Simulation summary

Within r2SCAN on r2SCAN+rVV10 geometries, a surface Zr atom (bonded to 6 O, and to F of the adsorbate; 1.6 Å below the adsorbate-free surface's top heavy atom) beside intact adsorbed CHF3 on hydroxylated monoclinic ZrO2(-111), with 4.5 bridging OH per nm² (coverage 0.75 per nm²) is found to have a ground-state QTAIM charge of Zr of 2.64 e and a QTAIM charge of Zr in the presence of the core hole, including the hole's charge of 2.69 e.

A Si–Li defect pair (Si(Ge)–Li(i)) in diamond-cubic Ge (Fd-3m, No. 227) (at the measured lattice, charge +1, C2v symmetry, local vibrational mode: the 2nd highest of 6) was studied in r²SCAN, where its harmonic frequency equals 387 cm⁻¹, its harmonic mode frequency ω (64-site supercell, Brillouin zone sampled at one point) equals 398 cm⁻¹ and its harmonic frequency with the defect's ²⁸Si replaced by ³⁰Si equals 375 cm⁻¹.

One impact of a neutral 25 eV Ar atom on fluorinated monoclinic HfO2(-111), with 18.3 F per nm², after adding 3.1 HF per nm² (θ = 0°, impact point 0.1 Å from the uppermost Hf atom, impact parameter 0.82 Å to an F at +1.7 Å and 0.10 Å to an Hf at 0 Å relative to the top, Ts = 0 K, at the instant of maximum projectile force) was studied in RPBE on r2SCAN geometries (remark: not checked against measurements; one trajectory, not a mean), where its system potential energy measured from that of the unperturbed target and the free projectile equals 7.31 eV.

Within RPBE//r2SCAN+rVV10, the La2O3 (0001) facet (hexagonal phase, hydroxylated with OH, rearranged) after an areal HF uptake of 6.7 nm⁻² (in-plane supercell area: 1.20 nm2) (remark: a rebuilt layer, which a real surface needn't reach) is found to have a vacuum level offset between the modified and unmodified surfaces (modified minus unmodified), referenced to the bulk-like region of the slab of 1.24 eV.

a Ga vacancy near the Al2O3/Ga-terminated GaAs(001) interface (IF 1, upper cation-terminated (001) GaAs face against Al2O3, depth 0.8 Å in GaAs, NN: 2 As, 2 O) was studied in HSE (remark: one site in one model; includes a wider rearrangement of the stack; not converged with the cell's size; this method missed its lab check), where its thermodynamic charge-state transition energy (+1/-1) from the valence band top of GaAs equals 0.24 eV, its E_CBM(GaAs) − ε(+1/-1) equals 1.01 eV, its E(+1/-1) − EV, with EV of amorphous Al2O3 equals 3.00 eV and its depth of the (+1/-1) defect level below the conduction band edge of amorphous Al2O3 equals 2.44 eV.

Within DD-r2SCAN, a Sn–O defect pair (Sn(In)–O(i)) in indium gallium zinc oxide (InGaZnO4) (P2/m, No. 10) (ordered-cation cell, In site, coordination number 6 (O), d_avg = 2.19 Å, M = 1 μB (q = 0), M = 0 μB (q = -1)) (remark: one charge is never the lowest (negative U); it has rearranged away from the named sites; the pair isn't bound at some charges) is found to have a mass-weighted displacement ΔQ between charge states 0 and -1 of 7.66 amu^½ Å and a largest shift in atomic position between the relaxed 0 and -1 charge states of 1.08 Å.

Co(CO)4 on Co/Si-terminated CoSi(100) with 2.6 preadsorbed N(CH3)2 per nm² (periodic surface cell of 1.17 square nanometres) was studied in rev-vdW-DF2 (remark: an adsorbed state may be short-lived; it may split as it lands), where its smallest bond length between Co of the adsorbate and Si of the surface equals 2.45 Å, its d_min(Co_ads-Co_surf) equals 2.60 Å, its smallest bond length between C of the adsorbate and Co of the surface equals 1.82 Å, its longest intra-adsorbate Co-C bond length equals 2.06 Å and its longest intra-adsorbate C-O bond length equals 1.19 Å.

A Mg–Ti defect pair (Mg(Si)–Ti(Si)) in beta-Si3N4 (N↑ − N↓ equivalent to 0 μB at q = 0 and 1 μB at q = -1, higher-lying local minimum at q = -1) was studied in HISS (remark: this method missed its lab check), where its trap level Et − Ev (0/-1) equals 1.42 eV and its trap depth Ec − Et (0/-1) equals 5.20 eV.

Within GGA-PBEsol, the band of the bend of CH bonded to two C and Hf (mixed with the C-C stretch of CH bonded to two C and Hf; antisymmetric deformation of CH3 bonded to N; the highest in wavenumber of 6 such; 2 modes per cell) at the reacting site after the step HfCp(NMe2)3 → Hf(C5H5)(NMe2)2* + NMe2* on unpassivated Si(100) reconstructed into asymmetric dimers with p(2×2) periodicity (slab model with a cell area of 1.2 nm²) (remark: the product may have lower forms) is found to have a harmonic vibrational frequency (intensity-weighted average) of 1429 cm⁻¹.

the step AlH3I* + Cu* -> AlH2I* + CuH* over Al/Cu-terminated η2-CuAl(001), axes b < c < a was studied in rev-vdW-DF2 (remark: this method missed its lab check; the saddle is only one stage's, and another may be higher; DFT didn't follow the whole path), where its activation energy relative to the separately adsorbed reactants equals 0.61 eV.

Within RPBE on r2SCAN+rVV10 geometries, single Pb adatom on suspended monolayer 1H (trigonal prismatic) MoS2 with one Mo site occupied by Re (remark: the same calculation in r2SCAN+rVV10 missed its lab check) is found to have an Eb at the lowest-energy site, relative to the free atom (positive = bound) of 0.62 eV, an energy at the penetration transition state, referenced to the free atom of 6.20 eV, an energy of the most strongly bound site measured from the adatom state on the pristine sheet of -0.02 eV and an energy at the top of the pass-through path measured from the adatom state on the pristine monolayer of 6.79 eV.

outward diffusion of N at the Si/Ti-terminated C54-TiSi2(131) surface (axes a < b < c, the most weakly bound atom of an adsorbed layer of 5.4 N atoms/nm² (4 per cell), with the others left on the surface, from its most stable site up to 2.15 Å deep to that on the surface) was studied in rev-vdW-DF2 (remark: not checked against measurements; metastable, as a structure with a displaced host atom lies lower; a lower route may have been missed; not the effective barrier, as the route passes a lower minimum that would trap the atom), where its ETS − EIS without zero-point energy equals 0.09 eV.

Within r²SCAN, O-site Te (Te(O)) in bixbyite In2O3 (Ia-3, No. 206) (lowest-energy structure taken separately for each charge) (remark: not checked against measurements) is found to have a trap level Et − Ev (+2/0) of 1.48 eV, a d(ET − EV)/dp, +2/0 level of 7 meV/GPa and a pressure derivative of the (+2/0) level depth below the conduction-band minimum of 27 meV/GPa.

An O atom (bonded to 3 Ga; 3.73 Å from the defect) at interstitial H (charge +1; as a hydroxyl; nearest metals Ga at 2.5 Å, Zn at 2.5 Å, Zn at 2.8 Å, Ga at 3.0 Å and Zn at 3.3 Å) in Ga-Zn-O in the amorphous phase (Ga:Zn at. ratio 1:2) was studied in LAK on r2SCAN geometries (remark: such values missed their lab check; a learned potential made the glass; includes a lasting rearrangement of the glass), where its oxygen-17 quadrupolar coupling C_Q equals 5.68 MHz.

Within HSE06 on r2SCAN geometries, an O atom (bonded to 3 In; 2.12 Å from the defect) at interstitial H (charge +1; as a hydroxyl; nearest metals Zn at 2.4 Å, In at 2.6 Å, In at 2.8 Å, In at 2.8 Å and In at 3.4 Å) in In-Zn-O in the amorphous phase (In:Zn at. ratio 2:1) (remark: such values missed their lab check; a learned potential made the glass; includes a lasting rearrangement of the glass) is found to have an oxygen-17 quadrupolar coupling C_Q of 3.01 MHz.

the aqueous cleavage of the Si-N bond of Si(OSiH3)(NH2)2-NHSiH3 (a cluster model of silicon oxynitride) by HF with H3PO4 (3 further explicit waters, etchant at 1 mol/L, its parts already together, associative path) was studied in ωB97M-V/C-PCM//B3LYP-D4 (remark: this method missed its lab check; the change with temperature is unreliable; probably overstates the barrier, as another protonated group would leave first; another of the molecules may react from a side branch more easily; ωB97M-V's Si-N barriers are far below those from measured etch rates), where its base-10 logarithm of the per-bond Eyring rate in s⁻¹ at 80 °C and a pre-associated etchant concentration of 1 mol L⁻¹ equals 0.9 and its base-10 logarithm of the per-bond Eyring rate in s⁻¹ at 160 °C and a pre-associated etchant concentration of 1 mol L⁻¹ equals 3.3.

Within rev-vdW-DF2, iodine adatom on Si-terminated IrSi(011) (lattice axes b < a < c) bearing 8.9 preadsorbed Cl atoms per square nanometre (periodic surface cell of 1.57 square nanometres) is found to have a smallest bond length between I of the adsorbate and Ir of the surface of 2.70 Å.

Within optB88-vdW//rev-vdW-DF2, the reaction Ni(dmap)2* → Ni(CH3N(CH3)CH2C(CH3)O)(dmap)* + H* on Al/Ni-terminated NiAl(110) precovered with 11.0 H per nm² (1.64 nm² cell, dmap: 1-dimethylamino-2-propoxide) (remark: the same calculation in rev-vdW-DF2 missed its lab check on clean surfaces' barriers; the saddle has no imaginary mode on a rigid slab) is found to have an activation energy (Ea) relative to the adsorbed reactant state of 1.66 eV and a transition-state energy relative to that on the clean surface, both referenced to the gas phase of 0.24 eV.

An N atom (bonded to 1 N at 1.53 Å and 2 Si at 1.81 to 1.86 Å; 0.0 Å from the defect's centre; 3.4 Å into the amorphous Si3N4 from the interface at the N face (000-1) of Al0.25Ga0.75N) at an N dangling bond (backed by two Si) (charge +1; 3.4 Å into the amorphous Si3N4 from the interface at the N face (000-1) of Al0.25Ga0.75N) in a stack of Si3N4 on polar-face Al0.25Ga0.75N was studied in PBEsol ΔSCF on HSE06 geometries (remark: atoms' shifts narrowly missed their lab check; one small model of the interface; the defect has rebonded away from its first site), where its ΔEB(N 1s) relative to the same atom in the defect-free system equals 1.51 eV, its N 1s initial-state shift referenced to the same atom without the defect equals 2.04 eV and its core-hole screening contribution to the N 1s shift with respect to the same atom in the absence of the defect equals -0.53 eV.

the aqueous equilibrium [Au(HSO4)(OH)(H2O)2]⁺ ⇌ [Au(SO4)(OH)(H2O)2] + H⁺ (ligand, in any protonation state: sulfate) was studied in ωB97M-V/C-PCM//B3LYP-D4 with no outer waters and a literature proton hydration energy (remark: the same calculation in ωB97M-V/SMD missed its lab check), where its pKa (25 °C) equals -14.3.

Within a mean-field microkinetic model on r2SCAN+rVV10//rev-vdW-DF2 (worse than guessing on published processes), thermal ALD of Ir on Ir(100) from Ir(CH2CHCH2)(CO)3, then H2 (doses: 10 Pa for 2 s then 100 Pa for 10 s, with 5 s purges) (remark: this model missed its lab check; the precursor already loosens a ligand as it lands; the model has no sink for the precursor's carbon, so any that stays limits growth; no sign that the precursor is stable) is found to have an upper edge of the ALD window within the scanned range of 50 to 400 °C of 300 °C.

The recoil ejection of MoO4 from the surface of monolayer of MoS2, then modified (S replaced by 2 O: 11.5 per nm²) (kick along the outward normal to the group MoO4 as a whole with ligands that it shared with its neighbours, which has 2 Mo-O and 3 O-Mo bonds to the surface and whose Mo lies 1.85 Å below the highest atom, 1.40 nm² cell at 0 K) was studied in RPBE on r2SCAN geometries (remark: not checked against measurements), where its frozen-fragment dissociation energy for loss of neutral MoO4 equals 13.58 eV.

the reaction 5 ScCp3(g) + 3 SiCl4(g) + 27/2 H2(g) → Sc5Si3(s) + 15 CpH(g) + 12 HCl(g) was studied in ωB97M(2) with measured sublimation enthalpies and rev-vdW-DF2's formation energy of the solid (remark: the same calculation in ωB97M-V missed its lab check), where its ΔH(298 K) of reaction equals 20.09 eV.

Within RPBE, diffusion of the Ni self-interstitial along the coincidence interface of NiAl(110) with N-terminated wurtzite AlN(000-1) (surface cell ratio 8:11, misorientation 12.4°, ε1 = 3.7% and ε2 = -2.7% in AlN) (remark: the same calculation in r2SCAN missed its lab check; an idealized interface; may depend on the cell's width) is found to have a ΔEm ([1-10]) of 1.13 eV.